Task: estimate the DFT-LDA result for Ga5N4Sb in R3m (remark: doubtful).
Answer: electronic DOS in a window of about ±0.2 eV centered on the Fermi energy 0.136 states/eV per atom

Task: estimate the GGA-PBEsol result for hafnium tantalum vanadium carbide (HfTa2V3C3) in P3m1.
Answer: electronic DOS in a window of about ±0.2 eV centered on the Fermi energy 0.616 states/eV per atom

Task: estimate the DFT-LDA result for intermetallic MgAu2ZnAl in P3m1.
Answer: electronic DOS in a window of about ±0.2 eV centered on the Fermi energy 0.232 states/eV per atom

Task: estimate the r²SCAN result for zirconium boride (Zr3B4) in Immm.
Answer: electronic DOS in a window of about ±0.2 eV centered on the Fermi energy 0.438 states/eV per atom

Q: What does N12 give for lanthanum platinum copper carbide (La2PtCuC) in P4/mmm (on the lattice of La2CoCuC)?
A: The electronic DOS in a window of about ±0.2 eV centered on the Fermi energy is 0.755 states/eV per atom.

Q: What does DFT-LDA give for InAl3N3As in Pm?
A: The electronic DOS in a window of about ±0.2 eV centered on the Fermi energy is 0.074 states/eV per atom.

Task: estimate the optB88-vdW result for lanthanum copper arsenide (LaCuAs2) in R-3m.
Answer: electronic DOS in a window of about ±0.2 eV centered on the Fermi energy 0.493 states/eV per atom

Task: estimate the HSE result for lanthanum aluminum silicide (LaAl2Si2) in P-3m1.
Answer: electronic DOS in a window of about ±0.2 eV centered on the Fermi energy 0.329 states/eV per atom